* gas-phase reaction Ti(NEtMe)4 + HF → TiF(NEtMe)3 + HNEtMe: ωB97M(2)//PBE0-D3(BJ) (remark: not checked against measurements) enthalpy change of the reaction at 298 K -114.0 kJ mol⁻¹
* gas-phase reaction SnH3Me → SnH2 + CH4: ωB97M(2)//PBE0-D3(BJ) (remark: not checked against measurements) enthalpy change of the reaction at 298 K 57.5 kJ mol⁻¹
* the gas-phase reaction Rh(Me-amd)(cod) + NH3 → Rh(NH2)(cod) + HMe-amd, Me-amd: N,N'-dimethylacetamidinato, cod: 1,5-cyclooctadiene: ωB97M(2)//PBE0-D3(BJ) (remark: not checked against measurements) enthalpy change of the reaction at 298 K 152.3 kJ mol⁻¹
* gas-phase formation of Ta(SiH3)I4 and SiH3I from TaI5 and Si2H6 by silylation: ωB97M-V//ωB97X-D3(BJ) (remark: not checked against measurements) ΔH of reaction at 298 K 12.9 kJ mol⁻¹, ΔGr at 1 bar and 100 °C 6.9 kJ mol⁻¹, ΔGr at 1 bar and 200 °C 5.2 kJ mol⁻¹, ΔGr at 1 bar and 300 °C 3.5 kJ mol⁻¹, ΔGr at 1 bar and 400 °C 1.9 kJ mol⁻¹
* gas-phase reaction CHICO → CHCO + I: rev-vdW-DF2//PBE0-D3(BJ) molar reaction enthalpy at 298 K 226.9 kJ mol⁻¹
* the gas-phase reaction WF6 + H2 → WHF5 + HF: PBE0-D3(BJ) (remark: not checked against measurements) enthalpy change of the reaction at 298 K 145.7 kJ mol⁻¹, entropy of reaction at 298 K and 1 bar 47 J/(mol K)
* gas-phase reaction RuHCl2 → RuCl + HCl: ωB97M(2)//PBE0-D3(BJ) (remark: not checked against measurements; spin-orbit coupling is treated only roughly) enthalpy change of the reaction at 298 K 199.6 kJ mol⁻¹
* vapor-phase conversion of TiF4 to Ti(N(CH3)2)F3 by protonolysis with HN(CH3)2 (byproduct HF): r2SCAN-D4//ωB97X-D3(BJ) (remark: the same calculation in ωB97M-V missed its lab check on transition metals' reaction enthalpies) ΔH of reaction at 298 K 73.4 kJ mol⁻¹